| Crystal | Case | Method | Theoretical minimum direct energy gap [eV] |
|---|---|---|---|
| Mo₃SSe₇W | two-dimensional crystal, -2% in-plane biaxial strain | DFT (r2SCAN) | 1.701 |